Calculations on the reaction O-H* + InMe3 → O-InMe2* + CH4 (InMe3 = trimethylindium) at a full inhibitor layer of (dimethylamino)trimethylsilane (bound by SiMe3(NMe2) + H* → SiC3H9* + C2H7N; 2.5 per nm²), less one molecule per cell, on amorphous HfO2 with 6.7 OH/nm² (in-plane cell area 1.19 nm²) with rev-vdW-DF2//r2SCAN+rVV10 (remark: not checked against measurements; one patch of a glass that a learned potential made) yield a transition-state energy relative to the separated reactants of -0.11 eV, an activation energy from the adsorbed state of 0.81 eV, a change in transition-state energy on inhibition, inhibited minus uninhibited, most favourable site on each surface of 0.45 eV, a ΔE_rxn (separated reactants → adsorbed products) of -0.86 eV and an overall reaction energy, separated reactants to separated products of -1.77 eV.
Calculations on the reaction MoOCl4 → MoOCl3* + Cl* (opening one of the surface's Si-O bonds) on amorphous SiO2 slab terminated by 4.1 F per nm² (in-plane cell area 1.45 nm²) with r2SCAN+rVV10 (remark: not checked against measurements; one patch of a glass that a learned potential made; the slab has a lower form) yield a ΔE_rxn (separated reactants → adsorbed products) of -0.48 eV.
Calculations on bis(ethylcyclopentadienyl)ruthenium adsorbed on a full inhibitor layer of butanoic acid (bound by nPrCOOH → C4H7O2* + ½ H2; 5.6 per nm²), less one molecule per cell, on bare TiN(100) (1.78 nm² cell) with transition-state theory on r2SCAN+rVV10 (remark: not checked against measurements; with estimated vibrations) yield an Arrhenius parameter E_a of molecular desorption at 250 °C of 0.64 eV, a log10 of the pre-exponential for desorption of the adsorbed molecule without reaction, in s⁻¹, at 250 °C of 18.2, a log10 k_des (k_des in s⁻¹) for desorption of the intact molecule at 150 °C of 10.6, a log10 k_des (k_des in s⁻¹) for desorption of the intact molecule at 250 °C of 12.1 and a log10 k_des (k_des in s⁻¹) for desorption of the intact molecule at 350 °C of 13.1.
Calculations on tricarbonyl(trimethylenemethane)ruthenium adsorbed on Cu(100) + ½ ML Cl (4-fold hollow, c(2×2)) (in-plane cell area 1.01 nm²) with rev-vdW-DF2//r2SCAN+rVV10 (remark: not checked against measurements) yield a molecular ΔE_ads (negative for binding) of -0.38 eV.